First-principles data

a shorted capacitor of wurtzite Al0.67Sc0.33N (0001) between Ru(0001) electrodes, 8 cation planes thick, ordered alloy with zigzag chains of the rarer cation, hcp Ru strained to fit the film, abrupt single-domain model, with 1 N added for each outermost cation at its top interface, polarized toward the top interface by r2SCAN+rVV10 (remark: not checked against measurements) → out-of-plane zero-field polarization of the structure in the film's middle (counted from the layered hexagonal structure) 109.5 μC/cm², electric displacement field in the film's middle 110.8 μC/cm², out-of-plane strain in the film's middle (relative to the bulk at the same in-plane lattice) 0.5 %, mean out-of-plane polar cation-anion offset in the bulk 0.50 Å
short-circuited MoSi2(110)/wurtzite Al0.86Sc0.14N(0001)/MoSi2(110) capacitor, 8 cation planes thick, ordered alloy with zigzag chains of the rarer cation, tetragonal MoSi2 strained to fit the film, abrupt single-domain model by r2SCAN+rVV10 (remark: not checked against measurements; the electrode is strained by up to 7.5%; an electrode reconstructed) → out-of-plane zero-field polarization of the structure in the film's middle (counted from the layered hexagonal structure) 124.7 μC/cm², electric displacement field in the film's middle 125.4 μC/cm², out-of-plane strain in the film's middle (relative to the bulk at the same in-plane lattice) 0.2 %